Computed values

[TASK] Al dangling bond backed by three N, with the Al replaced by Si, near the Si3N4/polar Al0.25Ga0.75N interfaces, 0.7 Å into the Al0.25Ga0.75N from interface 1, the metal face, (0001), of Al0.25Ga0.75N against Si3N4 (remark: one site in one model; the defect moves or rebonds away from this site; the same calculation in HSE06 missed its lab check): transition level above valence band of Al0.25Ga0.75N (+2/+1) = 1.76 eV